Task: estimate the WC result for orthorhombic NiLa₄O₈ (Cmmm) (remark: doubtful: the cells may differ in a second way, such as a distortion that only some of them made, so their differences needn't come from the stated change).
Answer: calculated energy band gap 0.6 eV

Q: What does HSE06 give for orthorhombic Sr₂SO (Pmma)?
A: The calculated energy band gap is 2.3 eV.

Task: estimate the PBEsol result for PdPt3In4 (Im-3m) (+0.75% uniaxial strain along [110]).
Answer: calculated energy band gap 0.0 eV

Task: estimate the r2SCAN result for monoclinic Cu₄SrBa₃O₈ (Cm) (+1% (010) biaxial strain).
Answer: calculated energy band gap 0.0 eV

Task: estimate the LDA result for orthorhombic PdTiGeSi (Pmn2₁).
Answer: calculated energy band gap 0.0 eV

Q: What does GW (G0W0 from PBEsol) give for triclinic NbTa₃O₁₀ (P1) (under uniaxial strain of -1.5% in the [100] direction)?
A: The calculated energy band gap is 4.3 eV.

Task: estimate the SOGGA11 result for monoclinic BiLaO₄ (C2/c) (under uniaxial strain of -1% in the [010] direction).
Answer: calculated energy band gap 1.8 eV

Q: What does B3LYP give for BaGaBO4 (Pnma)?
A: The calculated energy band gap is 5.8 eV.